We ran r²SCAN on r²SCAN+rVV10 geometries on an unsupported (-111) nanosheet comprising 6 cationic layers of m-Hf0.5Zr0.5O2 (P21/c) (Hf and Zr in alternate planes, with 2 H2O taken up on each face, doped with 2 La for Hf and 1 O vacancy per 44 Å² cell, dopants in the outermost cation layer at the face with the higher vacuum level before doping) (remark: the same calculation in r2SCAN+rVV10 missed its lab check; includes a lasting rearrangement of the host) and found that its segregation energy relative to the film center (negative if favorable) is -1.154 eV per La.